DFT results

PdAu4Al in Amm2, (010) surface, 6.0 Å film by hybrid DFT (HSE06) (remark: doubtful: it includes the strain energy of another functional's geometry) -> surface energy γ 1.10 J/m^2
PdAg intermetallic in No. 187, (11-20) surface, 4.2 Å thick film by DFT (PBEsol) -> surface energy γ 1.61 J/m^2
HfCu2 intermetallic in No. 191, (11-20) surface, 12.7 Å thick film by optB88-vdW (remark: doubtful: it includes the strain energy of another functional's geometry) -> surface energy γ 2.08 J/m^2
titanium gallium nitride Ti6GaN in No. 148, (11-20) surface, 11.5 Å thick film by hybrid DFT (HSE06) (remark: doubtful: it includes the strain energy of another functional's geometry) -> surface energy γ 2.42 J/m^2
rubidium palladium phosphide Rb2PdP2 in No. 63, (100) surface, 6.5 Å thick film by MACE-MPA-0 (machine-learned potential) -> surface energy γ 0.16 J/m^2
scandium aluminum germanide ScAlGe in No. 129, (100) surface, 11.6 Å thick film by HISS (remark: doubtful: it includes the strain energy of another functional's geometry) -> surface energy γ 1.22 J/m^2
Al5P3AsSb in No. 160, (11-20) surface, 6.0 Å thick film by DFT (r2SCAN) -> surface energy γ 0.87 J/m^2
Ga2AsSb in No. 4, (100) surface, 3.8 Å thick film by DFT (r2SCAN) -> surface energy γ 0.29 J/m^2
Ti2PtAl3 in P63/mmc, (10-10) surface, 13.4 Å film by hybrid DFT (HSE06) (remark: doubtful: it includes the strain energy of another functional's geometry) -> surface energy γ 1.68 J/m^2
Au5Ag in P-62m, (10-10) surface, 8.6 Å film by hybrid DFT (HSE06) (remark: doubtful: it includes the strain energy of another functional's geometry) -> surface energy γ 1.02 J/m^2
TiTa6Nb2 intermetallic in No. 164, (11-20) surface, 6.9 Å thick film by MACE-MPA-0 (machine-learned potential) -> surface energy γ 2.10 J/m^2
Ni3In intermetallic in No. 194, (0001) surface, 8.3 Å thick film by DFT (PBEsol) -> surface energy γ 1.77 J/m^2
TiNiCu2 intermetallic in No. 11, (010) surface, 3.8 Å thick film by r2SCAN+rVV10 -> surface energy γ 2.16 J/m^2
lithium barium indium chloride LiBaInCl6 in No. 149, (11-20) surface, 9.9 Å thick film by DFT (PBEsol) -> surface energy γ 0.26 J/m^2
hafnium palladium silicide HfPd2Si2 in No. 139, (100) surface, 5.8 Å thick film by WC (remark: doubtful: it includes the strain energy of another functional's geometry) -> surface energy γ 1.96 J/m^2
MgHf5Ir6 intermetallic in No. 71, (001) surface, 6.5 Å thick film by PET-OMat-S (machine-learned potential) -> surface energy γ 1.86 J/m^2